First-principles data

bare Ru(0001) versus methylated amorphous SiO2 (a model of SiOCH), with 2.8 Si-CH3 and 1.4 OH per nm², initial uptake of tricarbonyl(trimethylenemethane)ruthenium after the inhibitor iodoethane (100 Pa; a full layer wherever it stays), precursor at 10 Pa | transition-state theory on optB88-vdW//r2SCAN+rVV10 (no better than guessing on published processes) (remark: r2SCAN+rVV10 missed its lab check on sticking probabilities; first steps on ideal surfaces, not a film's selectivity; one patch of a glass that a learned potential made; the limits are for a further step that takes 1 s or no time; the slab may have a lower form; this approach missed its lab check on selectivity; uptake on Ru(0001) is rough; uptake on SiOCH may be too low) | lower limit of log10 of the uptake-rate ratio Ru(0001)/SiOCH at 250 °C -2.5 | lower limit of log10 of the uptake-rate ratio Ru(0001)/SiOCH at 350 °C -3.9 | upper limit of the common logarithm of the uptake rate on Ru(0001) divided by that on SiOCH, 250 °C -0.9 | upper limit of the common logarithm of the uptake rate on Ru(0001) divided by that on SiOCH, 350 °C 1.8